First-principles data

Co₄SnZr in F4̄3m, cubic
functional: r2SCAN meta-GGA
NN Co–Co separation: 2.42 Å
nearest-neighbour bond length d(Zr–Co): 2.87 Å
nearest-neighbour bond length d(Co–Sn): 2.88 Å

τ-Al₂B₆Co₂₁
functional: r2SCAN meta-GGA
nearest-neighbour bond length d(Co–B): 2.05 Å
NN Co–Co separation: 2.32 Å
nearest-neighbour bond length d(Co–Al): 2.38 Å

FFeO in Pnma, orthorhombic
functional: r2SCAN+U
nearest-neighbour bond length d(Fe–O): 1.87 Å
nearest-neighbour bond length d(Fe–F): 2.10 Å

MnZn₂ in P6̄2m, hexagonal
functional: r2SCAN meta-GGA
NN Zn–Zn separation: 2.54 Å
nearest-neighbour bond length d(Mn–Zn): 2.62 Å

NbPd₂ in I4/mmm, tetragonal
functional: r2SCAN meta-GGA
nearest-neighbour bond length d(Nb–Pd): 2.75 Å

Y2MgSe4 in Pnma
functional: r2SCAN+rVV10
nearest-neighbour bond length d(Mg–Se): 2.50 Å
nearest-neighbour bond length d(Y–Se): 2.82 Å

Mo₂Nb₃Ru in P4/mmm, tetragonal
functional: r2SCAN meta-GGA
nearest-neighbour bond length d(Nb–Mo): 2.75 Å
nearest-neighbour bond length d(Nb–Ru): 2.78 Å

CIn₂Ir₂Ni₄ in P4/mmm, tetragonal
functional: r2SCAN meta-GGA
nearest-neighbour bond length d(Ir–C): 1.95 Å
nearest-neighbour bond length d(Ni–C): 1.98 Å
nearest-neighbour bond length d(Ni–Ir): 2.64 Å
nearest-neighbour bond length d(Ni–In): 2.65 Å